First-principles data

crystal; case; method; remark; smallest bond length d(Cu–Cu) [Å]; longest Cu–Cu bond length [Å]; d(Cu–O_ads) [Å]
pristine copper (111) substrate; "surface Cu atom (bonded to 9 Cu, and to O of the adsorbate; 0.1 Å above the adsorbate-free surface's top heavy atom; one of 3 alike) beside the adsorbed product of the step MoO2Cl2 → MoOCl2* + O*, coverage 1.14 per nm²"; r2SCAN+rVV10; "not fully relaxed in its magnetic state; the product may have lower forms"; 2.47; 2.66; 1.87